Calculated properties

otherwise H-covered diamond(111), reaction B(CH3)3(g) → B(CH3)2* + CH3* (dissociative adsorption) at two neighbouring top atoms (bare C and bare C), 0.88 nm² cell / r2SCAN+rVV10 (remark: this method missed its lab check on barriers; a spin crossing wasn't calculated; a structure isn't fully relaxed; its electronic state is in doubt) / E_TS relative to separated reactants 0.02 eV
GeSe2 (amorphous), reaction Se-Se + H2S → Se-SH + H-Se of one molecule with one Se-Se bond, representative site, Se–Se bond 2.35 Å, attacked Se bound to 1 Se and 1 Ge, leaving Se bound to 1 Se and 1 Ge at 94° to the bond / rev-vdW-DF2 on r2SCAN+rVV10 geometries (remark: barely checked against measurements; a learned potential made the glass; probably about 0.2 eV too low, to judge by coupled cluster on molecules; the highest of 2 saddles; leaves out any barrier to the bond's final parting; a higher saddle may lie on the way) / TS energy (relative to the isolated molecule and bare glass) 0.90 eV / reaction barrier measured from the molecule's most stable state beside the bond 1.27 eV
B- and P-doped silica glass with B:P:Si = 3:2:14 (simulated as Si28B6P4O75), reaction Si-O + CH3OH → Si-OCH3 + H-O of one molecule with one Si-O bond, one 1.63 Å bond chosen for a low-energy saddle point, first coordination shell 4 O around the attacked Si and 1 P + 1 Si around the leaving O, whose bond angle is 151° / r2SCAN on r2SCAN+rVV10 geometries (remark: barely checked against measurements; the glass is a bond-switching model; probably about 0.2 eV too low, to judge by coupled cluster on molecules) / TS energy (relative to the isolated molecule and bare glass) 0.58 eV / reaction barrier measured from the molecule's most stable state beside the bond 0.84 eV
La2Si2O7 (amorphous), reaction Si-O + H2S → Si-SH + H-O of one molecule with one Si-O bond, at one 1.61 Å bond between the attacked Si (bonded to 4 O) and the leaving O (bonded to 1 Si and 2 La, at 99° and 109° to the bond), selected for its low transition state / r2SCAN+rVV10 (remark: barely checked against measurements; a learned potential made the glass; other bonds change too; probably about 0.2 eV too low, to judge by coupled cluster on molecules; the search is unsure in glasses with a metal; the attacked bond doesn't fully break) / TS energy (relative to the isolated molecule and bare glass) 1.55 eV
otherwise clean AlN(10-10) surface, reaction Mg(C5H5)2(g) + NH2* → NH(MgC5H5)* + C5H6(g) (exchange with a surface group; the two bonds swap partners) at a surface Al atom, H on an adjacent N, 1.23 nm² surface cell / HSE06-D3(BJ)//r2SCAN+rVV10 (remark: not checked against measurements; a higher saddle may lie on the way; a lower path may exist; crowded by its periodic images) / E_TS relative to separated reactants -0.72 eV / E_b,rev referenced to the adsorbed products 0.14 eV
B-doped silica glass with B/Si = 4/15 (simulated as Si30B8O72), reaction B-O + HCl → B-Cl + H-O of one molecule with one B-O bond, lowest among the bonds of this kind examined / rev-vdW-DF2 on r2SCAN+rVV10 geometries (remark: barely checked against measurements; the glass is a bond-switching model; probably about 0.2 eV too low, to judge by coupled cluster on molecules; the attacked bond doesn't fully break) / TS energy (relative to the isolated molecule and bare glass) 0.45 eV
organosilicate glass (SiCOH) with CH3/Si = 1/3 (Si30C10O55H30 model), reaction Si-O + H2S → Si-SH + H-O of one molecule with one Si-O bond, attack on Si bonded to 4 O, cleaving one typical 1.62 Å bond to O that bridges 2 Si at 136° / PBE0-D3(BJ) on r2SCAN+rVV10 geometries (remark: barely checked against measurements; the glass is a bond-switching model; probably about 0.2 eV too low, to judge by coupled cluster on molecules; the highest of 2 saddles) / TS energy (relative to the isolated molecule and bare glass) 1.82 eV / reaction barrier measured from the molecule's most stable state beside the bond 2.28 eV
Y2Si2O7 (amorphous), reaction Si-O + NH3 → Si-NH2 + H-O of one molecule with one Si-O bond, single typical site, bond length 1.64 Å, target Si coordination: 4 O, leaving O coordination: 1 Si and 2 Y, angles to the bond at O: 121°, 128° / PBE0-D3(BJ) on r2SCAN+rVV10 geometries (remark: barely checked against measurements; a learned potential made the glass; other bonds change too; probably about 0.2 eV too low, to judge by coupled cluster on molecules; the search is unsure in glasses with a metal; the highest of 4 saddles; the H passes by way of another atom; a higher saddle may lie on the way) / TS energy (relative to the isolated molecule and bare glass) 2.44 eV
bixbyite-structure In2O3(111) fluorinated to 3.4 F per nm², ligand transfer F* + Al(CH3)3 → CH3* + AlF(CH3)2, which hands CH3 to a top In atom (originally bonded to 3 O and 3 F; already with 1 CH3 in place of as many F), 1.78 nm² supercell / rev-vdW-DF2//r2SCAN+rVV10 (remark: r2SCAN+rVV10 missed its lab check on barriers; a higher saddle may lie on the way; other bonds change too; the barrier may be largely the molecule's release from another site) / transition state energy with respect to the separated reactants -0.14 eV / reverse barrier height referenced to the adsorbed products 2.24 eV
SiOCN (amorphous, 11 at% H, model formula Si40O40N18C10H14), reaction Si-N + CH3OH → Si-OCH3 + H-N of one molecule with one Si-N bond, one 1.72 Å Si-N bond singled out for a low TS, attacked Si center bearing 1 O and 3 N, outgoing N attached to 1 H and 2 Si with its other bonds 116° and 116° from the one that breaks / PBE0-D3(BJ) on r2SCAN+rVV10 geometries (remark: barely checked against measurements; the glass is a bond-switching model; probably about 0.2 eV too low, to judge by coupled cluster on molecules; the attacked bond doesn't fully break) / TS energy (relative to the isolated molecule and bare glass) 0.11 eV / reaction barrier measured from the molecule's most stable state beside the bond 1.10 eV
ZrO2 (amorphous), reaction Zr-O + H2S → Zr-SH + H-O of one molecule with one Zr-O bond, one bond selected for low E_TS, r = 2.01 Å, CN(attacked Zr) = 6 O, CN(leaving O) = 3 Zr, θ(Zr–O–Zr) = 99° and 151° relative to the bond / rev-vdW-DF2 on r2SCAN+rVV10 geometries (remark: barely checked against measurements; a learned potential made the glass; other bonds change too; probably about 0.2 eV too low, to judge by coupled cluster on molecules; the search is unsure in glasses with a metal; the highest of 2 saddles; the attacked bond doesn't fully break; a higher saddle may lie on the way) / TS energy (relative to the isolated molecule and bare glass) 1.22 eV
glassy SiO_x at x = 1.75 (Si40O70 structural model), reaction Si-O + H2 → Si-H + H-O of one molecule with one Si-O bond, single representative bond, d(Si–O) = 1.63 Å, ∠Si–O–Si = 144°, attacked Si bonded to 3 O + 1 Si, leaving O to 2 Si / rev-vdW-DF2 on r2SCAN+rVV10 geometries (remark: barely checked against measurements; the glass is a bond-switching model; probably about 0.2 eV too low, to judge by coupled cluster on molecules) / TS energy (relative to the isolated molecule and bare glass) 2.83 eV / reaction barrier measured from the molecule's most stable state beside the bond 2.98 eV
amorphous Zn2SiO4, reaction Zn-O + H2 → Zn-H + H-O of one molecule with one Zn-O bond, at one 3.4 Å bond picked for a low transition state, with the attacked Zn bonded to 3 O, and the leaving O to 1 Si and 1 Zn at angles of 107° and 120° to the bond / rev-vdW-DF2 on r2SCAN+rVV10 geometries (remark: barely checked against measurements; a learned potential made the glass; other bonds change too; probably about 0.2 eV too low, to judge by coupled cluster on molecules; the search is unsure in glasses with a metal; reducing the cations instead may be far more favourable; the attacked bond doesn't fully break; counted from a lower form of the glass) / TS energy (relative to the isolated molecule and bare glass) 0.15 eV
Hf2Si2O5N2 (amorphous), reaction Si-N + H2 → Si-H + H-N of one molecule with one Si-N bond, lowest among the bonds of this kind examined / r2SCAN on r2SCAN+rVV10 geometries (remark: barely checked against measurements; a learned potential made the glass; probably about 0.2 eV too low, to judge by coupled cluster on molecules; the search is unsure in glasses with a metal; the attacked bond doesn't fully break; a higher saddle may lie on the way) / TS energy (relative to the isolated molecule and bare glass) 1.48 eV
InGaZnO4 (amorphous), reaction In-O + NH3 → In-NH2 + H-O of one molecule with one In-O bond, lowest among the bonds of this kind examined / rev-vdW-DF2 on r2SCAN+rVV10 geometries (remark: barely checked against measurements; a learned potential made the glass; probably about 0.2 eV too low, to judge by coupled cluster on molecules; the search is unsure in glasses with a metal) / TS energy (relative to the isolated molecule and bare glass) 1.10 eV
GeSe (amorphous), reaction Ge-Ge + HCl → Ge-Cl + H-Ge of one molecule with one Ge-Ge bond, scissile homonuclear Ge–Ge bond of 2.6 Å, picked for low TS energy, attacked Ge bound to 3 Se and 1 Ge, leaving Ge bound to 2 Se and 1 Ge at angles of 92° and 93° to the bond / PBE0-D3(BJ) on r2SCAN+rVV10 geometries (remark: barely checked against measurements; a learned potential made the glass; probably about 0.2 eV too low, to judge by coupled cluster on molecules; the highest of 2 saddles; the attacked bond doesn't fully break) / TS energy (relative to the isolated molecule and bare glass) 0.74 eV / reaction barrier measured from the molecule's most stable state beside the bond 0.79 eV
LaAlO3 (amorphous), reaction Al-O + NH3 → Al-NH2 + H-O of one molecule with one Al-O bond, one representative 1.81 Å bond forming angles of 94°, 97° and 158° at O, with 4 O ligands on the attacked Al and 2 Al and 2 La on the leaving O / rev-vdW-DF2 on r2SCAN+rVV10 geometries (remark: barely checked against measurements; a learned potential made the glass; other bonds change too; probably about 0.2 eV too low, to judge by coupled cluster on molecules; the search is unsure in glasses with a metal; the attacked bond doesn't fully break) / TS energy (relative to the isolated molecule and bare glass) 2.27 eV
hybrid organosilica glass (SiCOH) with CH2 substituted for one in four bridging oxygens (simulation cell Si32C16O48H32), reaction Si-O + CH3OH → Si-OCH3 + H-O of one molecule with one Si-O bond, single reaction site picked for a low TS: breaking bond 1.63 Å, first shell of attacked Si 4 O, first shell of leaving O 2 Si, angle at leaving atom 134° / rev-vdW-DF2 on r2SCAN+rVV10 geometries (remark: barely checked against measurements; the glass is a bond-switching model; probably about 0.2 eV too low, to judge by coupled cluster on molecules) / TS energy (relative to the isolated molecule and bare glass) 0.73 eV / reaction barrier measured from the molecule's most stable state beside the bond 1.19 eV
amorphous Si4O5N2, reaction Si-N + HBr → Si-Br + H-N of one molecule with one Si-N bond, mean over 3 typical bonds / PBE0-D3(BJ) on r2SCAN+rVV10 geometries (remark: barely checked against measurements; a learned potential made the glass; probably about 0.2 eV too low, to judge by coupled cluster on molecules; many such bonds gave no path; at some sites the attacked bond doesn't fully break) / TS energy (relative to the isolated molecule and bare glass) 1.62 eV / reaction barrier measured from the molecule's most stable state beside the bond 1.66 eV
silicon-rich amorphous SiN:H network in which H makes up 13% of the atoms (Si52N56H16 cell), reaction Si-N + HCl → Si-Cl + H-N of one molecule with one Si-N bond, one site selected as typical, initial bond length 1.75 Å, attacked Si linked to 1 H and 3 N, leaving-group N to 3 Si at 108° and 133° to the bond being broken / r2SCAN+rVV10 (remark: barely checked against measurements; the glass is a bond-switching model; probably about 0.2 eV too low, to judge by coupled cluster on molecules; the highest of 2 saddles) / TS energy (relative to the isolated molecule and bare glass) 1.83 eV / reaction barrier measured from the molecule's most stable state beside the bond 0.67 eV
anatase TiO2(001) surface hydroxylated with 4.7 singly coordinated (terminal) OH per nm², reaction O-H* + MgCp2 → O-Mg(C5H5)* + CpH (first ligand exchange), 1.28 nm² supercell / rev-vdW-DF2//r2SCAN+rVV10 (remark: r2SCAN+rVV10 missed its lab check on barriers; charge probably enters the slab's conduction band, so it's sensitive to the k-mesh and method) / E_TS relative to separated reactants -0.36 eV / E_b,rev referenced to the adsorbed products 0.67 eV
amorphous Al3O3N, reaction Al-O + NH3 → Al-NH2 + H-O of one molecule with one Al-O bond, lowest found in a search over such bonds / PBE0-D3(BJ) on r2SCAN+rVV10 geometries (remark: barely checked against measurements; a learned potential made the glass; probably about 0.2 eV too low, to judge by coupled cluster on molecules; the search is unsure in glasses with a metal; the attacked bond doesn't fully break; a higher saddle may lie on the way) / TS energy (relative to the isolated molecule and bare glass) 0.79 eV
amorphous As2Se3, reaction As-Se + HF → As-F + H-Se of one molecule with one As-Se bond, mean over 3 typical bonds / r2SCAN+rVV10 (remark: barely checked against measurements; a learned potential made the glass; probably about 0.2 eV too low, to judge by coupled cluster on molecules; at some sites a higher saddle may lie on the way) / TS energy (relative to the isolated molecule and bare glass) 0.97 eV / reaction barrier measured from the molecule's most stable state beside the bond 1.37 eV
amorphous Si40C44H60 (SiC:H, [H] = 42 at.%), reaction Si-Si + CH3OH → Si-OCH3 + H-Si of one molecule with one Si-Si bond, cleaving one typical 2.47 Å bond, attacked Si center with 3 C and 1 Si ligands, leaving Si with 3 C and 1 Si, angles to the bond at the leaving atom 101°, 110° and 119° / rev-vdW-DF2 on r2SCAN+rVV10 geometries (remark: barely checked against measurements; the glass is a bond-switching model; probably about 0.2 eV too low, to judge by coupled cluster on molecules) / TS energy (relative to the isolated molecule and bare glass) 2.77 eV / reaction barrier measured from the molecule's most stable state beside the bond 0.72 eV
a-Si:H supercell of composition H12Si108 (hydrogen atomic fraction 10%), reaction Si-Si + CH3OH → Si-OCH3 + H-Si of one molecule with one Si-Si bond, one typical site, d(Si–Si) = 2.38 Å, attacked Si bound to 4 Si, leaving Si to 4 Si, ∠(attacked–leaving–neighbor) = 96°, 110°, 131° / rev-vdW-DF2 on r2SCAN+rVV10 geometries (remark: barely checked against measurements; a learned potential made the glass; other bonds change too; some cells of the glass have a lower form; probably about 0.2 eV too low, to judge by coupled cluster on molecules; the highest of 2 saddles) / TS energy (relative to the isolated molecule and bare glass) 2.62 eV
a-AlOF, ligand transfer F* + HCOOH → HCOO* + HF, which hands HCOO to a top Al atom (originally bonded to 4 F and 2 O), 1.39 nm² supercell / HSE06-D3(BJ)//r2SCAN+rVV10 (remark: r2SCAN+rVV10 missed its lab check on barriers; a higher saddle may lie on the way; one site of one small amorphous model; the barrier may be largely the molecule's release from another site; the starting site has a lower form) / transition state energy with respect to the separated reactants 0.45 eV / E_TS − E_intermediate for the reverse step 0.61 eV
Nb2O5 (amorphous), reaction Nb-O + NH3 → Nb-NH2 + H-O of one molecule with one Nb-O bond, averaged over 3 representative bonds / PBE0-D3(BJ) on r2SCAN+rVV10 geometries (remark: barely checked against measurements; a learned potential made the glass; probably about 0.2 eV too low, to judge by coupled cluster on molecules; the search is unsure in glasses with a metal; at some sites the attacked bond doesn't fully break) / TS energy (relative to the isolated molecule and bare glass) 1.53 eV
Ta3N5 (amorphous), reaction Ta-N + H2 → Ta-H + H-N of one molecule with one Ta-N bond, attack on Ta bonded to 6 N, cleaving one typical 2.18 Å bond to N that links 3 Ta, at 92° and 95° to that bond / r2SCAN on r2SCAN+rVV10 geometries (remark: barely checked against measurements; a learned potential made the glass; probably about 0.2 eV too low, to judge by coupled cluster on molecules; the search is unsure in glasses with a metal; the attacked bond doesn't fully break) / TS energy (relative to the isolated molecule and bare glass) 2.12 eV
glassy SiO_x at x = 1.5 (Si44O66 structural model), reaction Si-Si + H2 → Si-H + H-Si of one molecule with one Si-Si bond, representative 2.34 Å Si–Si bond, attacked Si with 2 O + 2 Si neighbours, leaving Si with 4 Si at 96°, 97°, 104° to the bond / r2SCAN+rVV10 (remark: barely checked against measurements; the glass is a bond-switching model; other bonds change too; probably about 0.2 eV too low, to judge by coupled cluster on molecules) / TS energy (relative to the isolated molecule and bare glass) 2.29 eV / reaction barrier measured from the molecule's most stable state beside the bond 1.95 eV
amorphous Si2N2O, reaction Si-O + H2S → Si-SH + H-O of one molecule with one Si-O bond, lowest found in a search over such bonds / rev-vdW-DF2 on r2SCAN+rVV10 geometries (remark: barely checked against measurements; a learned potential made the glass; probably about 0.2 eV too low, to judge by coupled cluster on molecules; the attacked bond doesn't fully break) / TS energy (relative to the isolated molecule and bare glass) 0.61 eV
α-cristobalite SiO2(101) with 4.9 single silanols per nm², reaction O-W(NtBu)2(NMe2)* + H → O-W(NtBu)2* + HNMe2 (ligand's removal by a hydrogen atom; following O-H* + W(NtBu)2(NMe2)2 → O-W(NtBu)2(NMe2)* + HNMe2; the grafted W is bonded to one O of the surface), 1.63 nm² cell / rev-vdW-DF2//r2SCAN+rVV10 (remark: not checked against measurements) / TS energy relative to isolated reactants -0.49 eV / reverse activation barrier E_a,r with respect to the adsorbed products 1.17 eV / overall E_a (max. rise from any state to a later state, incl. desorption) 1.39 eV
GeO2 (amorphous), reaction Ge-O + NH3 → Ge-NH2 + H-O of one molecule with one Ge-O bond, lowest among the bonds of this kind examined / r2SCAN on r2SCAN+rVV10 geometries (remark: barely checked against measurements; a learned potential made the glass; probably about 0.2 eV too low, to judge by coupled cluster on molecules; not counting bonds whose product is barely a minimum) / TS energy (relative to the isolated molecule and bare glass) 0.14 eV